{"formula": "(H3O)UVO6", "sg": "#14", "xc": "r²SCAN+rVV10", "D_calc [g/cm^3]": 4.92, "energy above the convex hull of competing phases [meV per atom]": 12, "E_coh per atom [eV/atom]": 5.36}
{"formula": "BaMgBi2", "sg": "P21/m", "xc": "r²SCAN+rVV10", "D_calc [g/cm^3]": 7.03, "energy above the convex hull of competing phases [meV per atom]": -14, "E_coh per atom [eV/atom]": 3.10, "DOS at EF [per eV per atom]": 0.08}
{"formula": "LaBr4O2(ClO2)", "sg": "#1", "xc": "r²SCAN+rVV10", "D_calc [g/cm^3]": 4.36, "energy above the convex hull of competing phases [meV per atom]": 240, "E_coh per atom [eV/atom]": 3.14}
{"formula": "SbSCl", "sg": "#6", "xc": "r²SCAN+D4", "D_calc [g/cm^3]": 3.62, "energy above the convex hull of competing phases [meV per atom]": 78}
{"formula": "CaHf2Se4", "sg": "#10", "xc": "r²SCAN+rVV10", "D_calc [g/cm^3]": 7.06, "energy above the convex hull of competing phases [meV per atom]": 66, "E_coh per atom [eV/atom]": 5.43, "DOS at EF [per eV per atom]": 0.37}
{"formula": "ZnTi2SnO6", "sg": "#147", "xc": "r2SCAN", "D_calc [g/cm^3]": 4.74, "energy above the convex hull of competing phases [meV per atom]": 18, "E_coh per atom [eV/atom]": 5.71}
{"formula": "InAlTe3", "sg": "#9", "xc": "r2SCAN", "D_calc [g/cm^3]": 4.97, "energy above the convex hull of competing phases [meV per atom]": 1, "E_coh per atom [eV/atom]": 3.07}
{"formula": "Rb2W4O13", "sg": "#168", "xc": "r2SCAN", "D_calc [g/cm^3]": 6.57, "energy above the convex hull of competing phases [meV per atom]": 6, "E_coh per atom [eV/atom]": 6.07}
{"formula": "AgPb2InS4", "sg": "#10", "xc": "r2SCAN", "D_calc [g/cm^3]": 6.90, "energy above the convex hull of competing phases [meV per atom]": 92, "E_coh per atom [eV/atom]": 3.37, "DOS at EF [per eV per atom]": 0.06}
{"formula": "CaY2C6", "sg": "#139", "xc": "PBEsol", "D_calc [g/cm^3]": 3.86, "DOS at EF [per eV per atom]": 0.21}
{"formula": "RbAuCl2", "sg": "#121", "xc": "r²SCAN+rVV10", "D_calc [g/cm^3]": 5.08, "E_coh per atom [eV/atom]": 3.14}
{"formula": "KBS2O8", "sg": "#130", "xc": "r2SCAN", "D_calc [g/cm^3]": 2.67, "energy above the convex hull of competing phases [meV per atom]": -41, "E_coh per atom [eV/atom]": 4.78}
{"formula": "TiMoN", "sg": "#129", "xc": "r2SCAN", "D_calc [g/cm^3]": 7.41, "energy above the convex hull of competing phases [meV per atom]": 116, "E_coh per atom [eV/atom]": 6.21, "DOS at EF [per eV per atom]": 0.52}
{"formula": "Na2UO4", "sg": "#65", "measured": "density 5.71 g/cm³ (orthorhombic)", "xc": "r2SCAN", "D_calc [g/cm^3]": 5.11, "energy above the convex hull of competing phases [meV per atom]": 56, "E_coh per atom [eV/atom]": 5.47}
{"formula": "Na3FeF6", "sg": "#146", "xc": "r²SCAN+U", "D_calc [g/cm^3]": 3.09, "energy above the convex hull of competing phases [meV per atom]": 9}
{"formula": "PdBe12", "sg": "#139", "measured": "density 3.18 g/cm³", "xc": "r2SCAN", "D_calc [g/cm^3]": 3.24, "energy above the convex hull of competing phases [meV per atom]": 88, "E_coh per atom [eV/atom]": 3.88, "DOS at EF [per eV per atom]": 0.13}